{"formula": "In2O3", "sg": "C2/m", "xc": "rev-vdW-DF2", "electron effective mass [m0]": 0.15, "measured": "In2O3 (cubic, Ia-3): electron mass 0.3 m_e"}